Calculated properties

## α-cristobalite SiO₂(101) with 4.9 Q³ silanols/nm², intact adsorbed Ga(NMe2)3, coverage 0.61 per nm²
r²SCAN on r²SCAN+rVV10 geometries results
remark: at best metastable, as a reacted form is lower
vacuum-level shift upon adsorption (vs. the adsorbate-free surface): -0.69 eV

## amorphous Al2O3 with 7.2 F per nm², intact adsorbed SiMe3(NMe2), coverage 0.90 per nm²
r²SCAN on r²SCAN+rVV10 geometries results
remark: one small patch, and a learned potential made the glass; the surface is metastable, as it has a lower form; a bond of the surface opens
vacuum-level shift upon adsorption (vs. the adsorbate-free surface): -1.43 eV

## hydroxylated monoclinic HfO₂(1̄11) surface (2.3 terminal OH/nm², 2.3 bridging OH/nm²), intact adsorbed SiMe3(OEt), coverage 0.76 per nm²
r²SCAN on r²SCAN+rVV10 geometries results
vacuum-level shift upon adsorption (vs. the adsorbate-free surface): -0.64 eV

## bare β-Si3N4(0001), reacted O3 (split into O (on Si) and O2 (on N and Si)), coverage 0.67 per nm²
r²SCAN on r²SCAN+rVV10 geometries results
remark: the surface is metastable, as it has a lower form; other products may be lower
vacuum-level shift upon adsorption (vs. the adsorbate-free surface): 0.38 eV

## H-terminated Si(100)-(2×1) (one H per dimer atom), reacted GaCl3 (inserted into a surface Si-Si bond), coverage 0.85 per nm²
r²SCAN on r²SCAN+rVV10 geometries results
remark: other products may be lower
vacuum-level shift upon adsorption (vs. the adsorbate-free surface): 0.98 eV